Computed values

r2SCAN+SOC run on CsIF₆ (cesium hexafluoroiodate(V)) (#148), (11-20) face, 16.2 Å slab finished: E_vac − E_CBM = 3.39 eV